First-principles data

compound & symmetry & theory & bulk modulus [GPa] & experimental value \\
\hline
cubic RbPbI3 & Pm-3m & DFT-LDA & 21 & - \\
ordered CdS$_{0.5}$Se$_{0.5}$ & No. 160 & DFT (PBEsol) & 57 & - \\
PtGeAs & No. 216 & MACE-MPA-0 (machine-learned potential) & 120 & - \\
InAlO3 & R3m & PBE+D3(BJ) & 190 & - \\
FeCo2Ni & P4mm & EAM (force field) & 161 & - \\
SrTl & Pm-3m & DFT (PBE) & 25 & - \\
LaAgLi & No. 187 & PET-OMat-S (machine-learned potential) & 37 & - \\
fcc Ca & No. 225 & DFT (PBEsol) & 18 & bulk modulus = 18.4 GPa (0 K) \\